Rb3NaTl2Cl6 [C2/m] / r2SCAN+rVV10 / mean electron mass 0.66 m_e
LiSrYS3 [C2/m] / DFT-r2SCAN / mean electron mass 0.45 m_e